First-principles data

Within dielectric-dependent range-separated hybrid r2SCAN, OH substituting for N in freestanding monolayer h-BN (remark: one charge is never the lowest in HSE06 (negative U); the conduction band edge is a weakly bound state; such values missed their lab check) is found to have a transition level ε(2+/+) measured down from the CBM of 6.47 eV and a transition level ε(+/0) measured down from the CBM of 6.85 eV.
Within r2SCAN meta-GGA, an O atom (bonded to 2 In and 2 Ga; 4.00 Å from the defect) at interstitial H (charge +1; as a hydroxyl; nearest metals Ga at 2.5 Å, In at 2.6 Å, In at 2.7 Å, In at 2.9 Å and Ga at 2.9 Å) in amorphous InGaZnO4 (remark: such values missed their lab check; a learned potential made the glass; includes a lasting rearrangement of the glass) is found to have a ¹⁷O quadrupole coupling C_Q (eQV_zz/h) of -1.63 MHz and a η (EFG) of 0.64.
Within CCSD(T)//ωB97X-D3(BJ), dissociative electron attachment to gas-phase SiCl3(NH3) giving SiCl2(NH3)⁻ (a weakly bound complex of fragments) + Cl (remark: not checked against measurements) is found to have an Eth (thermochemical, 0 K) of 1.63 eV.
Within r2SCAN on r2SCAN+rVV10 geometries, an N atom (in C6H18N3Si; bonded to 2 C and Si; N-C 1.42 to 1.46 Å, N-Si 1.81 Å) of reacted SiH(NMe2)3 (split into C6H18N3Si (on Ru) and H (on Ru)) on bare (110) face of RuAl (coverage 1.00 × 10¹⁴ cm⁻²) (remark: other products may be lower) is found to have a ground-state Bader charge of N of -1.47 e, a final-state partial charge on N from Bader analysis, including the charge of the core hole of -1.32 e and a Bader electrons gained by the adsorbate upon core-hole creation (overestimates the charge transfer) of 0.68.
The (B(Ge)–V(Ge)) defect complex in diamond-cubic germanium [Fd-3m, #227] (at the measured lattice, charge 0, spin 1/2, about Cs symmetry, nucleus: Ge with 4 Ge at 2.45 to 2.48 Å, 5.95 Å from the atom with the most spin, mean of 2 alike) was studied in PBEsol on HSE06 geometries (remark: sensitive to the k-mesh), where its spin density integrated over the atom's Voronoi cell equals 0.023 electrons.
the reaction chain-C6* → CCCCC* + C* on Al/Ir-terminated IrAl(110) (chain-C6: a chain of bare carbon atoms) was studied in rev-vdW-DF2 (remark: this method missed its lab check), where its forward activation barrier from the adsorbed reactant equals 1.98 eV.
Within r2SCAN+rVV10, the reaction Ru(EtCp)2 → Ru(EtCp)* + EtCp* (Ru(EtCp)2 = bis(ethylcyclopentadienyl)ruthenium) on clean Mo(110) surface (lateral cell area: 1.12 nm²) (remark: this method missed its lab check on barriers; a higher saddle may lie on the way; crowded by its periodic images) is found to have a TS energy relative to separated reactants of -2.48 eV.
Within r2SCAN meta-GGA, an undercoordinated Si atom with three C neighbours near the interface of 4H-SiC/SiO2 on the polar faces of the 4H-SiC (0.8 Å into the 4H-SiC from interface 1, the Si face, (0001), of 4H-SiC against SiO2, total charge 0, reaction: Si• + H2O → Si-OH + H) (remark: one path at one site in one model; the released atom ends up bonded, not free; only H's modes are counted, with one too many at the saddle; not checked against measurements) is found to have a ΔZPE of the forward barrier for H of -0.028 eV, a zero-point vibrational energy (ZPVE) correction to the forward barrier height, deuterium case of -0.020 eV, a ZPE correction to the reverse activation energy (H) of -0.001 eV, a ΔE_ZPE,rev (D) of -0.001 eV, a ZPE correction to ΔE_rxn with ordinary hydrogen (protium) of -0.027 eV and a ΔZPE of reaction for D of -0.019 eV.